Calculated properties

r²SCAN+rVV10 with HSE06 band edges predicts that Er_{Tb} in Sr2TbAlSe5 (space group Cmc21) (remark: 4f levels left out) has a (1+/0) level relative to the valence band maximum of 0.00 eV and a (1+/0) level's depth below the conduction band minimum of 2.46 eV.

r²SCAN with HSE06 band edges gives Mg_{Ga} in monoclinic monocalcium gallate (4e site (0.24, 0.06, 0.37)) a (2+/1+) level relative to the valence band maximum of 0.83 eV, a (2+/1+) level's depth below the conduction band minimum of 4.05 eV, a (1+/0) level relative to the valence band maximum of 0.93 eV, a (1+/0) level's depth below the conduction band minimum of 3.95 eV, a (0/1-) level relative to the valence band maximum of 1.12 eV and a (0/1-) level's depth below the conduction band minimum of 3.76 eV.

hybrid DFT (HSE06) gives Ni_{Al} in Al4B6O15 (space group R3) (Wyckoff position 3a (0, 0, 0)) a (1+/0) level relative to the valence band maximum of 0.76 eV, a (1+/0) level's depth below the conduction band minimum of 7.00 eV, a (0/1-) level relative to the valence band maximum of 1.93 eV, a (0/1-) level's depth below the conduction band minimum of 5.84 eV, a (1-/2-) level relative to the valence band maximum of 7.27 eV and a (1-/2-) level's depth below the conduction band minimum of 0.49 eV.

r²SCAN with HSE06 band edges predicts that Zn_{i} in Zn3BeSe4 (space group P-43m) (remark: further charges may be stable) has a (2+/0) level relative to the valence band maximum of 1.98 eV and a (2+/0) level's depth below the conduction band minimum of 1.01 eV.